When gaseous FCN (name: cyanogen fluoride) is calculated with r2SCAN-D4//ωB97X-D3(BJ), the IE_ad is 12.95 eV.

When C on N's site next to Ge on Si's site in β-Si3N4 [P63/m] (charge 0, spin 1/2, on the N site with 3 Si at a mean 1.73 Å, about Cs symmetry, nucleus: N with 3 Si at 1.73 Å, 2.88 Å from the atom with the most spin, mean of 2 alike) is calculated with HSE06, the integrated p spin density inside the atomic PAW sphere is 0.008 electrons.

We ran r2SCAN on Au in an interstitial position in alpha-aluminium oxide [No. 167] (spin magnetic moments of 1 and 0 μB in charge states +2 and +1, respectively) (remark: the same atoms are lower as another defect; it has rearranged away from the named sites; such values missed their lab check) and found that its ΔE_rel at q = +2, initial geometry q = +1 is 1.22 eV, its Huang–Rhys factor in charge state +2, starting from the geometry of charge state +1 is 54, its effective vibrational quantum ħΩ at charge +2 along the generalized coordinate Q between charge states +2 and +1 is 17 meV, its ΔE_rel at q = +1, initial geometry q = +2 is 1.56 eV, its Huang–Rhys factor in charge state +1, starting from the geometry of charge state +2 is 71 and its effective vibrational quantum ħΩ at charge +1 along the generalized coordinate Q between charge states +2 and +1 is 17 meV.

We ran r2SCAN on a Zn atom (bonded to 4 O; 3.51 Å from the defect) at an O vacancy holding one H (charge +1; as H on metal; the missing O was bonded to 1 Ga and 3 Zn; nearest metals Ga at 1.8 Å, Zn at 1.9 Å, Zn at 2.9 Å, Zn at 3.1 Å and Ga at 3.3 Å) in amorphous InGaZnO4 (cooled at 3 K/ps) (remark: such values missed their lab check; a learned potential made the glass; includes a lasting rearrangement of the glass; the sign means little, as η is near 1) and found that its C_Q (e²qQ/h) of ⁶⁷Zn is 16.5 MHz and its quadrupole asymmetry parameter η is 0.90.

We ran harmonic transition-state theory on r2SCAN+rVV10//rev-vdW-DF2 on the reaction Ru(CH3C(CH2)CH3)Cl3* → RuCl3* + CH3C(CH2)CH3* on Al-terminated RuAl(100) (remark: the same calculation in rev-vdW-DF2 missed its lab check on barriers; only an estimate, as no saddle converged) and found that its log10 of the forward rate constant in s⁻¹ at 200 °C is 1.3, its log10 of the forward rate constant in s⁻¹ at 300 °C is 3.8 and its log10 of the forward rate constant in s⁻¹ at 400 °C is 5.5.

We ran r2SCAN on an O atom (bonded to 1 Al at 1.89 Å, 2 Hf at 2.07 to 2.16 Å and 1 Ti at 2.22 Å; bonded to the added Al; 2.1 Å into the amorphous HfO2 from the electrode's outer plane) at Al on N's site (2.3 Å into the amorphous HfO2 from the electrode's outer plane) in a stack of metal-insulator-metal stack of amorphous HfO2 and amorphous SiO2 with TiN(001) electrodes (oxygen excess of 1.7 nm⁻²) (remark: one small model of the interface; includes a wider rearrangement of the stack; atoms move off their sites) and found that its ground-state QTAIM charge of O is -1.51 e and its screening charge (electrons gained) on the core-hole atom in bands within roughly 1 eV of EF is 0.00.

We ran DD-r2SCAN on Y substituting for Hf in hafnium dioxide (HfO2) [No. 29] (spin magnetic moments of 2 and 1 μB in charge states +1 and 0, respectively) (remark: the same atoms are lower as another defect) and found that its mass-weighted structural difference ΔQ = (Σ mi ΔR_i²)^½ between charge states +1 and 0 is 3.24 amu^½ Å and its largest atomic displacement between the +1 and 0 charge states is 0.15 Å.

When the reaction SiH2Cl2(g) → SiH2Cl* + Cl* (dissociative adsorption) at the two atoms of one dimer (bare Si and bare Si) on Si(001) 2×1 surface, H-terminated away from the reaction site, with one C atom in the nearest top-layer site of the same kind not bonded to the reaction site (2.36 nm² surface cell) is calculated with HSE06-D3(BJ)//r2SCAN+rVV10 with a ωB97M-V cluster correction (remark: not checked against measurements), the E_ads before reaction (negative = bound) is -0.58 eV and the ΔE_rxn from the separated reactants to the product is -2.48 eV.

We ran r2SCAN+rVV10//rev-vdW-DF2 on the reaction Al(C2H5)(Cp)* → Al(C2H5)* + (Cp)* on Al/Rh-terminated RhAl(110) (remark: the same calculation in rev-vdW-DF2 missed its lab check) and found that its ETS − EIS, with the adsorbed reactant as initial state is 0.34 eV.

We ran transition-state theory on rev-vdW-DF2//r2SCAN+rVV10 on tetraisopropoxohafnium adsorbed on a full inhibitor layer of bis(dimethylamino)dimethylsilane (bound by SiMe2(NMe2)2 + H* → SiC4H12N* + C2H7N; 2.1 per nm²) on amorphous SiO2 with 4.1 OH/nm² (in-plane cell area 1.45 nm², pressure of the gas 10 Pa) (remark: not checked against measurements; one patch of a glass that a learned potential made; the slab has a lower form; with estimated vibrations) and found that its log10 θ_mol,eq (fractional, non-reactive) at 250 °C is -9.6.

When gaseous RuCp(SiH3)(CO)2 (name: dicarbonyl(cyclopentadienyl)(silyl)ruthenium) is calculated with binary-encounter-Bethe (BEB) theory on Hartree-Fock orbitals with an ωB97M-V threshold (remark: not checked against measurements; Hartree-Fock's electronic state may differ from DFT's), the total ionization cross section at an incident electron energy of 70 eV is 23.7 Å², the total ionization cross section at an incident electron energy of 100 eV is 23.4 Å², the total ionization cross section at an incident electron energy of 200 eV is 19.0 Å², the total ionization cross section at an incident electron energy of 500 eV is 11.4 Å² and the total ionization cross section at an incident electron energy of 1000 eV is 6.98 Å².

We ran r2SCAN on Ir self-diffusion along the coincidence interface of Ir(111) with Ti(0001) (coincidence lattice with 16:13 surface cells, θ = 13.9°, ε(Ti) = 2.7%, 2.7%) (remark: this method missed its lab check; an idealized interface; metastable, as the host can rebuild around the defect; the interface's composition is only metastable; a lower structure of the clean boundary exists) and found that its vacancy migration barrier along [-101] (Ir vacancy) is 2.09 eV, its vacancy migration barrier along [1-21] (Ir vacancy) is 2.09 eV, its Ir SIA migration energy along [-101] is 0.99 eV and its Ir SIA migration energy along [1-21] is 0.99 eV.